Simulation summary

Q: What does DD-RSH-CAM with spin-orbit coupling give for Cd₂UO₅ (cadmium uranium oxide) in C2/c, monoclinic?
A: The calculated excess of the least direct gap over the band gap by DD-RSH-CAM is 0.00 eV.

Task: estimate the DD-RSH-CAM with spin-orbit coupling result for RbMgBO₃ in P2₁3, cubic.
Answer: calculated excess of the least direct gap over the band gap by DD-RSH-CAM 0.15 eV